Simulation summary

Task: estimate the r2SCAN result for tetragonal K$_{2}$MnTiSe$_{4}$ (space group I$\bar{4}$2m).
Answer: formation energy -1.30 eV per atom

Task: estimate the r2SCAN result for monoclinic potassium heptafluoroprotactinate(V) (space group C2/c).
Answer: formation energy -3.77 eV per atom

Q: What does r2SCAN give for trigonal VRe$_{2}$ (space group P$\bar{3}$m1) (spin-unpolarized)?
A: The formation energy is -0.23 eV per atom.

Q: What does r2SCAN give for Ni2Ge (space group Pnma)?
A: The formation energy is -0.26 eV per atom.
As measured, it has a formation enthalpy of -110.1 kJ/mol, or -0.3804 eV/atom.